Formula & Space group & System & Functional & Remark & Result \\
\hline
rutile-structured TiO₂ with Ti-site Hf substitution (1 in 8 f.u.) & - & (001) film at +2% biaxial strain, space group P1, the ideal rutile cell's axes a ≤ b & PBEsol & the same calculation in PBEsol on the r2SCAN+rVV10 structure missed its lab check & aa component of the electronic dielectric tensor 6.32; electronic dielectric constant ε_∞ along b 6.33; ε_∞ (E ∥ c) 7.90 \\
monoclinic ZrO2 & P21/c & vacancy of O next to a vacancy of Zr, charge -3, spin 1/2, on the O site with 3 Zr at a mean 2.09 Å, about C1 symmetry, nucleus: O with 4 Zr at 2.12 to 2.28 Å, 4.93 Å from the atom with the most spin & HSE06 & - & oxygen-17 hyperfine interaction tensor eigenvalue closest to zero -4.70 MHz; ¹⁷O A-tensor eigenvalue of intermediate magnitude -4.86 MHz; ¹⁷O A-tensor eigenvalue of largest magnitude -8.03 MHz; core-polarization contribution to the ¹⁷O isotropic hyperfine coupling constant 0.45 MHz \\
amorphous InGaZnO4 of low density (4.75 g/cm³) & - & O atom (bonded to 1 In, 2 Ga and 1 Zn at 1.89 to 2.27 Å), defect-free, quenched sample 3 & r²SCAN with semicore states & such values missed their lab check; a learned potential made the glass & ¹⁷O quadrupolar coupling constant C_Q -3.28 MHz \\
(112̄0) 180° domain wall in wurtzite Al₀.₅₀₀Mg₀.₂₅₀Zr₀.₂₅₀N & - & the armchair inversion boundary, one random arrangement of 240 sites & HSE06 on r²SCAN+rVV10 geometries & not checked against measurements; the walls aren't all flat & domain wall energy 161 mJ/m²; mean ΔE_DW,mig (flat wall, single step) 103 mJ/m² \\
Cl on O's site in amorphous In-Ga-Zn oxide (In:Ga:Zn = 2:1:1) & - & at an O site originally bonded to Zn at 1.99 Å, Zn at 2.02 Å, In at 2.15 Å, In at 2.17 Å & DD-PBE0 & a learned potential made the glass; not checked against measurements; one site in one model & incorporation energy of ½Cl₂ into the O vacancy (initial charge 0, final charge +1, Fermi energy at the CBM, negative if exothermic) -1.71 eV; incorporation energy of ½Cl₂ into the O vacancy (initial charge +2, final charge +1, Fermi energy at the CBM, negative if exothermic) -3.04 eV \\
surface reaction RhF₄* → RhF₃* + F* on the Si-terminated MnP-type RhSi(011) surface (axes b < a < c) & - & - & harmonic transition-state theory on RPBE//rev-vdW-DF2 & the saddle is mainly another motion than the bond's breaking; further bonds break past the saddle & log10(k_1/s⁻¹), forward step, T = 200 °C 11.9; log10(k_1/s⁻¹), forward step, T = 300 °C 11.9; log10(k_1/s⁻¹), forward step, T = 400 °C 12.0; log10 of the reverse rate coefficient in s⁻¹ per surface site at 300 °C, for unit coverages of the reacting species -2.0 \\
SiH₃OC(CH₃)(CHC(CH₃)(O))* → SiH₂OC(CH₃)(CHC(CH₃)(O))* + H* on Cu(111) & - & - & r²SCAN+rVV10//rev-vdW-DF2 & the same calculation in rev-vdW-DF2 missed its lab check; a lower, chelated state may have been missed; it probably has a faster way to split; the top lies below the separated reactants or products & energy barrier for the surface reaction from the adsorbed initial state -0.03 eV \\
SiC & P63mc & Zr on Si's site at the single Shockley stacking fault (4,2) on (0001), 6H polytype, Zhdanov numbers counted towards the Si face, charge 0 & r²SCAN & not checked against measurements & ΔE_seg (site adjacent to the fault plane, nearest position, negative = segregation favored) 0.204 eV; segregation energy at the lowest-energy site near the fault (negative = bound) -0.012 eV \\
InMe3 adsorbed on TiN(111), with a full layer of O in the places of the next N & - & coverage 1.08 per nm², intact & vdW-DF2 & not checked against measurements; an idealized termination; at best metastable, as a reacted form is lower in r2SCAN+rVV10 & adsorption energy, negative when adsorption is favourable -0.60 eV \\
RuCpEt(CO)2 adsorbed on amorphous Al2O3 with 7.2 OH per nm² & - & coverage 0.90 per nm², intact & RPBE-D3//r²SCAN+rVV10 & not checked against measurements; one small patch, and a learned potential made the glass; the surface is metastable, as it has a lower form & adsorption energy, negative when adsorption is favourable -0.92 eV \\
aqueous-phase H₃PO₄ attack cleaving the B–O linkage of a BF₂-OSi(OH)₃ cluster representing borosilicate glass & - & 3 further explicit waters, etchant at 1 mol/L, associative path & LC-ωPBE-D3(BJ)/SMD//B3LYP-D4 & this method missed its lab check; the change with temperature is unreliable; rough, as its top isn't a saddle & lg(k/s⁻¹) per bond from Eyring theory at 80 °C and c(etchant) = 1 mol/L 1.1; lg(k/s⁻¹) per bond from Eyring theory at 160 °C and c(etchant) = 1 mol/L 3.4 \\
H-terminated Ge(100)-(2×1) (one H per dimer atom) & - & band of the Mo-Cl stretch of Cl bonded to Mo (mixed with the skeletal bend at Mo bonded to Cl, Ge and two O; one mode per cell) at the reacting site after the step Ge-H* + MoO2Cl2 → Ge-MoO2Cl* + HCl, 1.3 nm² cell & rev-vdW-DF2 & the product may have lower forms & harmonic wavenumber 412 cm⁻¹ \\
acid hydrolysis of the Si–O bond in Si(OH)₃-OHf(OH)₃ (hafnium silicate cluster model) with H₃O⁺ in aqueous solution & - & 3 further explicit waters, etchant at 1 mol/L, associative path & PBE0-D3(BJ)/SMD//B3LYP-D4 & this method missed its lab check; includes the metal's uptake of water; the metal may hold too few waters; forms with a further bridge, which can be much lower, were left out & Gibbs free energy of the product complex relative to the separated reactants at 25 °C -27.6 kJ/mol \\
α-cristobalite SiO₂(101) surface with 4.9 single silanol groups per nm² & - & O atom (in H5HfO3Si; bonded to H and Hf; accepting an H bond from O; one of 2 alike) of the adsorbed product of the step Hf-O-H* + SiH3(NiPr2) → Hf-O-SiH3* + HNiPr2 (earlier: HfCl4 binds at O-H and loses Cl as HCl, then H2O replaces the grafted group's Cl with OH, releasing HCl (three times)), coverage 0.61 per nm² & HSE06 ΔSCF on r²SCAN+rVV10 geometries & its lab check passed, but had no case like this; the product may have lower forms & O 1s XPS binding energy referred to the vacuum level of the surface before adsorption and calibrated to a single measured peak 537.67 eV; O 1s chemical shift referenced to the substrate's own O 1s line -0.28 eV \\
bare molybdenum(110) & - & tetrakis(dimethylamido)hafnium adsorbed on a full inhibitor layer of ethanol (bound by EtOH → C2H5O* + ½ H2; 5.9 per nm²), less one molecule per cell,, 1.54 nm² cell, gas at 10 Pa & transition-state theory on r²SCAN+rVV10 & not checked against measurements; the reference layer relaxed to a lower form; with estimated vibrations & log10 of the fractional coverage of physisorbed or chemisorbed intact molecules in equilibrium with the gas at 250 °C, not counting reactions -9.8 \\
gas-phase dissociative ionization e⁻ + SiF3(OSiMe3) → SiF3⁺ + OSiMe3 + 2 e⁻ & - & - & ωB97M-V//ωB97X-D3(BJ) & not checked against measurements & reaction threshold energy from thermochemistry at 0 K 15.30 eV \\
H_i in a-In-Ga-Zn-O (In:Ga:Zn = 4:2:3) & - & 168-atom sample no. 2, Fermi level at the conduction band minimum, against ½H2 & DD-PBE0 & a learned potential made the glass; the activation energy is too high, to judge by measurements & E_f + E_m (lowest formation energy, long-range migration barrier), q = +1 0.44 eV \\
SrMgPt & Pnma, No. 62 & r2SCAN structure, axes b < a < c & r²SCAN with spin–orbit coupling + Boltzmann transport with a constant mean free path & not checked against measurements & [ρ(B) − ρ(0)]/ρ(0) (orbital, B ⊥ J, mean of three axes, Bλ = 100 T nm) 3.3 %; [ρ(B) − ρ(0)]/ρ(0) (orbital, B ⊥ J, mean of three axes, Bλ = 1000 T nm) 71 %; three-axis-averaged longitudinal orbital magnetoresistance at Bλ = 100 T·nm 0.62 %; three-axis-averaged longitudinal orbital magnetoresistance at Bλ = 1000 T·nm 10 % \\
cubic In₂O₃ & - & native O interstitial, charge +1, spin 1/2, about C1 symmetry, nucleus: O with 1 O at 1.32 Å and 2 In at 2.18 to 2.32 Å, part of the defect and with the most spin & HSE06 & - & ¹⁷O isotropic hyperfine coupling constant -47.9 MHz; oxygen-17 anisotropic hyperfine constant b, defined by A∥ = a + 2b -96.6 MHz; nuclear quadrupole coupling constant of ¹⁷O 14.5 MHz; asymmetry parameter of the electric-field-gradient (EFG) tensor 0.87; net spin within the atom's Voronoi cell 0.547 electrons; spin-up minus spin-down s occupation in the atom's PAW sphere 0.009 electrons \\
amorphous Ga2O3 & - & Ga atom (bonded to 5 O; 3.43 Å from the defect) at interstitial H (charge +1; as a hydroxyl; nearest metals Ga at 2.4 Å, Ga at 2.6 Å, Ga at 2.6 Å, Ga at 3.1 Å and Ga at 3.4 Å) & r²SCAN & such values missed their lab check; a learned potential made the glass; includes a lasting rearrangement of the glass & C_Q(⁷¹Ga) -13.5 MHz; EFG tensor asymmetry 0.70 \\
a Ga vacancy with added 2 H near the interface of amorphous SiO2 on amorphous InGaZnO4 & - & 2.6 Å into the amorphous InGaZnO4 from interface 1 & HISS & one site in one model; a metastable level in HSE06; includes a wider rearrangement of the stack; an unsure charge correction; the same calculation in HSE06 missed its lab check & (+4/+3) charge transition level above the a-InGaZnO₄ VBM 1.81 eV \\
SiClI₂* -> SiClI* + I* on PtSi(011) with Si termination, in the b < a < c setting & - & - & harmonic transition-state theory on RPBE//rev-vdW-DF2 & a bond is so stretched that an adsorbate may be little more than its pieces; further bonds break past the saddle & log10(k_1/s⁻¹), forward step, T = 200 °C 11.6; log10(k_1/s⁻¹), forward step, T = 300 °C 11.8; log10(k_1/s⁻¹), forward step, T = 400 °C 11.9 \\
gaseous Se(tBu)Cl & - & name: (tert-butyl)chloroselenium & ωB97M-V//ωB97X-D3(BJ) & - & Se 4p component of the MO hosting the attached electron after geometry relaxation of the anion 65 %; Cl 3p component of the MO hosting the attached electron after geometry relaxation of the anion 29 %; rms radius of the added electron's orbital at the anion equilibrium geometry 2.0 Å \\
polar orthorhombic HfO₂ (space group 29) with cation-site Sr at 3.12% and compensating O vacancies on 1.56% of the O sublattice & - & (111) film at -2% biaxial strain, one quasi-random Hf31SrO63 cell, lowest unconstrained path found for polarization reversal in 32 formula units & r²SCAN & not checked against measurements & switching barrier E_b 28.6 meV per formula unit \\
PtTl₂ & I4/mcm, No. 140 & r2SCAN structure & LAK + Boltzmann transport with a constant relaxation time & the same calculation in r2SCAN missed its lab check on Hall coefficients for a constant mean free path; a component's sign depends on the scattering that is assumed & ordinary low-field Hall coefficient R_H for B ∥ a at 295 K (negative for electrons) 0.687 ×10⁻¹⁰ m³/C; initial slope dρ_H/dB of the ordinary Hall resistivity at 295 K for B ∥ c (negative if electron-like) -3.09 ×10⁻¹⁰ m³/C; direction-averaged ordinary low-field Hall coefficient R_H at 295 K (negative for electrons) -0.573 ×10⁻¹⁰ m³/C \\
O vacancy with added F near the interface of amorphous HfO2 on monolayer WSe2 & - & 2.0 Å into the amorphous HfO2 from interface 1 & HISS & one site in one model; the defect moves or rebonds away from this site; includes a wider rearrangement of the stack; a lower structure may be missing; not checked against measurements & passivation reaction energy (negative if exothermic) exchanging atoms with F2 molecules (Fermi level at mid-gap of monolayer WSe2) -5.68 eV; passivation reaction energy (negative if exothermic) from HF, releasing 1/2 H2 (Fermi level at mid-gap of monolayer WSe2) -2.64 eV \\
HfZrO₄ & Pc, No. 7 & complex formed by Al incorporated on the Hf sublattice and an O-site vacancy, an ordered alloy, in its lowest form at each charge & DD-r²SCAN & the supercell may bias an open shell's anisotropy; not checked against measurements & rate of change of formation energy with (001) in-plane biaxial tensile strain at charge 0 82 meV/%; slope of defect formation energy vs. axial tensile strain, uniaxial stress in the [100] direction, q = 0 8 meV/% \\
pair of neutral Ar and Mn atoms in vacuum & - & lowest electronic state found, classical scattering by the repulsive part of the potential, by centre-of-mass energy & scalar-relativistic PBE0 & not checked against measurements & momentum transfer cross-section σ_mt at a collision energy of 100 eV 3.22 Å²; momentum transfer cross-section σ_mt at a collision energy of 300 eV 1.85 Å²; momentum transfer cross-section σ_mt at a collision energy of 1000 eV 0.945 Å²; momentum transfer cross-section σ_mt at a collision energy of 3000 eV 0.441 Å² \\
YCoAl₂ & Cmcm, No. 63 & r2SCAN structure, axes a < c < b & r²SCAN with spin–orbit coupling + Boltzmann transport with a constant mean free path & not checked against measurements & [ρ(B) − ρ(0)]/ρ(0) (orbital, B ⊥ J, mean of three axes, Bλ = 100 T nm) 2.0 %; [ρ(B) − ρ(0)]/ρ(0) (orbital, B ⊥ J, mean of three axes, Bλ = 1000 T nm) 46 %; three-axis-averaged longitudinal orbital magnetoresistance at Bλ = 100 T·nm 0.43 %; three-axis-averaged longitudinal orbital magnetoresistance at Bλ = 1000 T·nm 11 % \\
CH₂N* → HCN* + H* on the Si-terminated tetragonal MoSi₂(112) surface & - & - & harmonic transition-state theory on r²SCAN+rVV10//rev-vdW-DF2 & the same calculation in rev-vdW-DF2 missed its lab check on barriers; the surface itself rearranges; the barrier may be too low, as DFT didn't follow the whole path & log10 of the reverse rate coefficient in s⁻¹ per surface site at 300 °C, for unit coverages of the reacting species 1.4 \\
the reaction CHOH* → HCO* + H* on Si-terminated IrSi(011) (axes b < a < c) & - & - & harmonic transition-state theory on optB88-vdW//rev-vdW-DF2 & the same calculation in rev-vdW-DF2 missed its lab check on barriers & log10(k_1/s⁻¹), forward step, T = 200 °C 5.8; log10(k_1/s⁻¹), forward step, T = 300 °C 6.9; log10(k_1/s⁻¹), forward step, T = 400 °C 7.7; log10 of the reverse rate coefficient in s⁻¹ per surface site at 300 °C, for unit coverages of the reacting species 0.4 \\
bare (110)-oriented surface of rutile-structured TiO₂ & - & surface Ti atom (bonded to 5 O, and to Cl of the adsorbate; 1.4 Å below the adsorbate-free surface's top heavy atom; one of 2 alike) beside the adsorbed product of the step MoO2Cl2 → MoO2Cl* + Cl*, coverage 0.87 per nm² & r²SCAN on r²SCAN+rVV10 geometries & the product may have lower forms & ground-state QTAIM charge of Ti 2.30 e; highest minus lowest initial-state Ti 2p3/2 core-level shift (CLS) among like atoms 0.06 eV \\